[HSE] AgCr4MnSe8 (I-4m2, no. 119), point defect As_Se (next to 3 Cr and 1 Mn), 1 out of 16: net μ_spin per cell = 31.02 μ_B, highest spin magnetic moment among all atomic sites = 4.407 μ_B
[LDA] wurtzite-derived Zn3MoN4, point defect Ga_Zn (site 2 of 2), 1 out of 12 (remark: doubtful): net μ_spin per cell = 0.424 μ_B, highest spin magnetic moment among all atomic sites = 0.080 μ_B
[GGA-PBEsol] MgInAlO4 (Cm, no. 8), point defect Si_Al (4-fold site), 1 out of 4 (remark: doubtful): net μ_spin per cell = 0.124 μ_B, highest spin magnetic moment among all atomic sites = 0.013 μ_B
[GGA-PBEsol] MgB4 (Pnma), Ru substituting for Mg, 1 in 8 (remark: doubtful: the moment doesn't fit the electron count, so bands are partly filled on this k-mesh): net μ_spin per cell = 0.889 μ_B, highest spin magnetic moment among all atomic sites = 0.501 μ_B
[r²SCAN+rVV10] PbZrO3 (Imma), Ga substituting for Pb, 1 in 8: net μ_spin per cell = 1 μ_B
[r²SCAN-L] Bi3InSe6 (Cm, no. 8), point defect Si_Bi (site 1 of 3), 1 out of 9: net μ_spin per cell = 0.998 μ_B, highest spin magnetic moment among all atomic sites = 0.233 μ_B
[r²SCAN+rVV10] minium (lead(II,IV) oxide), point defect Cr_Pb (6-fold site), 1 out of 12: net μ_spin per cell = 2 μ_B, highest spin magnetic moment among all atomic sites = 1.830 μ_B
[HSE] 3R-silver indium oxide, point defect Se_Ag, 1 out of 16: net μ_spin per cell = 1 μ_B, highest spin magnetic moment among all atomic sites = 0.414 μ_B